DFT results

With r²SCAN+U, we obtain for Y₃CoO₆ in Cmc2₁, #36 a dNN(Co–O) of 1.82 Å and a dNN(Y–O) of 2.19 Å.
Calculations on NaAgCuF₅ in C2/c, #15 with DFT-r2SCAN yield a calculated energy band gap of 0.30 eV.
Calculations on LaNiPtAl₂ in P4/nmm, #129 with DFT-r2SCAN yield a La 5d orbital occupancy per atom of 2.2, a band center ε_5d − EF of occupied La states of -2.66 eV, a La 4f orbital occupancy per atom of 0.2, a band center ε_4f − EF of occupied La states of -2.00 eV, a Ni 3d orbital occupancy per atom of 8.9 and a band center ε_3d − EF of occupied Ni states of -1.97 eV.
With r²SCAN+rVV10, we obtain for RbKCeCl6 in P-31c an energy above the convex hull of 40 meV atom⁻¹, an energy of cohesion of 3.87 eV per atom and a mass per unit volume of 2.53 g/cm^3.
Calculations on MoTe₃ in P2₁/c, #14 with r²SCAN+rVV10 yield an effective mass of electrons in the layer plane of 0.76 m_e, a DOS effective mass md* of the conduction band of 1.1 m_e, an effective density of states in the conduction band at 300 K of 3e+19 cm⁻³, a gap to the next-higher conduction band in the same spin channel of 0.27 eV, an effective mass of holes of 2.3 m_e and an in-plane hole effective mass m*h,∥ of 1.7 m_e.
Calculations on Zn(OH)₂ in P2₁2₁2₁, #19 with DFT-r2SCAN yield a shear elastic modulus of 17.1 GPa, an E-modulus of 45.5 GPa, a lateral contraction ratio ν of 0.33, a mass per unit volume of 3.15 g/cm^3, an inverse volume compressibility of 45.1 GPa and a universal anisotropic index of 0.32. In the lab, it shows a density of 3.05 g/cm³ (288 to 298 K).
With DFT-r2SCAN, we obtain for Ti5Ru4Rh in P4/mmm (remark: metallic, and in good metals electrons carry most of the heat) a Wiedemann–Franz electronic thermal conductivity at 300 K of 35 W/mK, a Pugh's ductility index (B/G) of 2.14, a longitudinal sound velocity vL of 6.54 km/s, a shear wave velocity of 3.51 km/s, an average speed of sound of 3.92 km/s, a θ_Debye of 479 K and a κL,min of 1.3 W/mK.
Calculations on GdGa3(BO3)4 in R32 with DFT-r2SCAN yield an average volume per atom of 9.7 Å³/atom.